First-principles data

r²SCAN on r²SCAN+rVV10 geometries run on hydroxyl-terminated alpha-Al2O3(0001) with 5.1 terminal and 5.1 bridging OH groups per square nanometer, surface Al atom (bonded to 4 O, and to N of the adsorbate; 1.6 Å below the adsorbate-free surface's top heavy atom) beside intact adsorbed aniline, adsorbed at an areal density of 0.73/nm² (remark: at best metastable, as a reacted form is lower; a bond of the surface opens) finished: Bader charge of Al (ground state) = 2.49 e, Bader charge of Al (with the core hole, counting its charge) = 2.92 e